Calculated properties

r2SCAN gives wurtzite Al0.75Sc0.25N with zirconium substituted on 6.25% of cation sites and a compensating cation-vacancy concentration of 2.08% of cation sites ((0001) film at +1% biaxial strain, one quasi-random Al32Sc12Zr3N48 cell) (remark: not checked against measurements) a piezoelectrically stiffened longitudinal sound velocity along the c axis of 8.64 km s⁻¹.
LAK on r2SCAN geometries gives an O atom (bonded to 2 In and 1 Zn at 1.92 to 2.13 Å) in a-InGaZnO4 at a low density of 4.75 g/cm³ (defect-free, quenched sample 7) (remark: such values missed their lab check; a learned potential made the glass) a ¹⁷O quadrupole coupling constant (C_Q) of -4.68 MHz.
r2SCAN+rVV10 predicts that the reaction [C2H3O2]* + AlMe3 → Me* + [C2H3O2]AlMe2* (AlMe3 = trimethylaluminium) at a full inhibitor layer of acetic acid (bound by AcOH + OH* → C2H3O2* + H2O; 5.4 per nm²), less one molecule per cell, on a-Al2O3 (7.2 OH/nm²) (1.11 nm² cell) (remark: not checked against measurements; a chelated product may be lower; one patch of a glass that a learned potential made; other bonds change too; the reference layer relaxed to a lower form; the slab has a lower form) has an E(adsorbed products) − E(separated reactants) of -0.40 eV.
LAK gives Ta5Ga3 (I4/mcm, No. 140) (r2SCAN structure) an a-axis ρ₀λ figure of merit in the constant-mean-free-path approximation of 31.4 ×10⁻¹⁶ Ω m², a resistivity–mean free path product for transport along c, constant-λ approximation of 13.7 ×10⁻¹⁶ Ω m² and a resistivity scaling figure of merit ρλ (constant-λ approximation, from orientation-averaged σ) of 22.0 ×10⁻¹⁶ Ω m².
r2SCAN gives cadmium substituting for zinc (Cd_Zn) in wurtzite ZnO (charge 0) (remark: such values missed their lab check) an initial-state O 1s core-level binding-energy shift relative to the perfect crystal, averaged over 4 atoms 2.2 Å from the defect center of -0.10 eV, an O 1s binding energy shift relative to defect-free bulk in the initial-state approximation (single atom 3.2 Å from the defect centre) of 0.11 eV and an initial-state O 1s core-level binding-energy shift relative to the perfect crystal, averaged over 2 atoms 3.8 Å from the defect center of 0.06 eV.
r2SCAN+rVV10 gives the etch step (*N)3Si(NH2) + HF(g) + HF(g) → (*N)2SiF(NH2) + *NH + HF(g) (HF breaking the Si-N back bond, with a second HF as the proton's relay) on NH2/NH-terminated a-Si3N4 (4.3 NH2 nm⁻², 4.3 NH nm⁻²) (at the Si that starts bonded to N at 1.72, N at 1.75, N at 1.77 and N at 1.77 Å, whose 1.77 Å bond breaks, 1.16 nm² cell) (remark: its edge-sharing tetrahedra may be unusually reactive; one patch of a glass that a learned potential made; one site of one small amorphous model; the surface is metastable, as it has a lower form) a length of the newly formed Si–F bond in the product of 1.60 Å and a length of the newly formed N–H bond in the product of 1.02 Å.
optB88-vdW//rev-vdW-DF2 gives the elementary step *NH → *H + *N on Rh(211) (remark: not checked against measurements) a reaction energy at infinite separation of the adsorbed species of -0.10 eV.
r2SCAN+rVV10 gives diffusion of the Co self-interstitial in bulk B20 CoSi (remark: the same calculation in r2SCAN missed its lab check; not relaxed in its magnetic state) an activation energy for migration of 1.41 eV.
r2SCAN with semicore states predicts that an In atom (bonded to 5 O at 2.10 to 2.13 Å) in non-crystalline In–Ga–Zn oxide with [In]:[Ga]:[Zn] = 4:1:1 (defect-free, quenched sample 2) (remark: such values missed their lab check, which had only other elements; a learned potential made the glass) has a ¹¹⁵In NQCC (C_Q) of -148 MHz.
PBEsol (partly with r2SCAN force constants) + T-matrix and Boltzmann transport gives silicon substituting for aluminum (Si_Al) in AlSb (F-43m, No. 216) (charge +1, no free-carrier scattering, 1e20 defects/cm³) (remark: the same calculation in r2SCAN missed its lab check on dopants that give free carriers; the defect's scattering is probably a little low) a lattice contribution to the thermal conductivity at 200 K of 54.1 W/mK, a lattice contribution to the thermal conductivity at 400 K of 25.0 W/mK and a lattice contribution to the thermal conductivity at 600 K of 15.6 W/mK.
r2SCAN molecular dynamics predicts that the recoil ejection of SiCl3 from the surface of initially clean asymmetric-dimer Si(100)-p(2×2) with HCl added to a coverage of 6.8 × 10¹⁴ cm⁻² (kick along the outward normal to the group SiCl3 as a whole, which has 1 Si-Si bond to the surface and whose Si lies 1.03 Å below the highest atom, 1.18 nm² cell at 0 K, one trajectory after a recoil of 4.343 eV) has a strongest force attracting the SiCl3 species back towards the surface of 2.14 eV/Å, a vertical displacement of SiCl3 at maximum force of 1.48 Å, an off-normal angle of the SiCl3 trajectory as it gets clear of the surface of 25 degrees, a lateral kinetic energy of SiCl3 as it clears the surface of 0.02 eV, a rovibrational kinetic energy of SiCl3 as it clears the surface of 0.10 eV and a substrate kinetic energy as SiCl3 escapes from the surface of 0.98 eV.
a collision-limit estimate on ωB97M-V//PBE0-D3(BJ) gives the gas-phase reaction Ru(thd)2(CO)2 → Ru(thd)(CO)2 + thd (thd: 2,2,6,6-tetramethyl-3,5-heptanedionato) (remark: not checked against measurements) an upper-bound log10 k(p→∞) at 200 °C, with k in s⁻¹ of -13.9, an upper-bound log10 k(p→∞) at 300 °C, with k in s⁻¹ of -7.5 and an upper-bound log10 k(p→∞) at 400 °C, with k in s⁻¹ of -3.0.